Computed values

Calculations on P-4m2 Si3Ge with 7.5×10²⁰ Te atoms/cm³ occupying 6.25% of the Ge positions (ordered alloy, periodic dopants in charge state q = 0, undoped lattice parameters from r2SCAN, w/o SOC) with LAK on r2SCAN geometries (remark: the same calculation in HSE06 missed its lab check) yield an optical effective mass along c (undoped host with as many electrons in rigid bands) of 0.508 m_e and an optical effective mass perpendicular to c (undoped host with as many electrons in rigid bands) of 0.457 m_e.

Calculations on GaN (P63mc) with Zn on 1.39% of the Ga sites (6.1×10²⁰ cm⁻³) (periodic array of neutral dopants, at the undoped r2SCAN lattice, no spin-orbit coupling) with TASK on r2SCAN geometries (remark: the same calculation in HSE06 missed its lab check) yield an optical effective mass along c (undoped host with as many holes in rigid bands) of 1.47 m_e and an optical effective mass perpendicular to c (undoped host with as many holes in rigid bands) of 1.41 m_e.

Calculations on Se-doped GaN (P63mc, 2.08% of N sites substituted, 9.2×10²⁰ cm⁻³) (neutral dopants on a regular lattice, r2SCAN cell of the dopant-free crystal, SOC off) with HSE06 on r2SCAN geometries (remark: this method missed its lab check) yield an optical effective mass along c (undoped host with as many electrons in rigid bands) of 0.376 m_e and an optical effective mass perpendicular to c (undoped host with as many electrons in rigid bands) of 0.423 m_e.

Calculations on Si-doped InGaZnO4 (R3m, 4% of In sites, 4.9×10²⁰ cm⁻³) (gallium and zinc occupying different crystal layers, neutral dopant superlattice, r2SCAN cell parameters of the undoped host, SOC excluded) with r²SCAN (remark: the same calculation in HSE06 missed its lab check) yield an optical effective mass along c (undoped host with as many electrons in rigid bands) of 0.355 m_e and an optical effective mass perpendicular to c (undoped host with as many electrons in rigid bands) of 0.354 m_e.